We ran DFT-r2SCAN on wurtzite-stannite Cu2ZnGeS4 (space group Pmn21, #31) and found that its largest component of the Pockels tensor is 3.90 pm/V, its largest product of the cubed refractive index and the Pockels coefficient is 89.1 pm/V and its highest n³r normalized by the relative permittivity in the field direction is 8.70 pm/V.
When InAlVF6 (space group P312, #149) (temperature: 300 K) is calculated with r2SCAN+U, the κL is 1.3 W m⁻¹ K⁻¹, the lattice thermal conductivity κl in the absence of isotopic disorder is 1.3 W m⁻¹ K⁻¹, the κ_lat (grain size 100 nm) is 1.2 W m⁻¹ K⁻¹, the thermal diffusivity due to phonons is 0.61 mm²/s, the volumetric heat capacity at constant volume is 2.16 MJ/(m³ K) and the heat-capacity-weighted anharmonic linewidth-to-frequency ratio in percent is 3.9.